Crystal & Symmetry & System & Method & Result \\
\hline
Tl₅Br₄I & I4/mmm & (110) facet, film thickness 10.0 Å & r²SCAN & electron affinity (EA) 2.80 eV \\
ZrMoS2Te2 & P3m1 & - & r²SCAN & N(E) within ~0.4 eV of EF 0.355 states/eV per atom \\
Sc₄SbS₃ & P6₃/mmc & Sb-site Mn, 1 of 6 replaced & r²SCAN & N(E) within ~0.4 eV of EF 0.490 states/eV per atom; near-EF spin polarization -1.60 %; net magnetic moment of the simulation cell (spin only) 4.332 Bohr magnetons; highest spin moment of any atom 4.486 Bohr magnetons \\
La2CrFeB8 & Amm2 & - & GGA-PBEsol & formation enthalpy -0.46 eV atom⁻¹ \\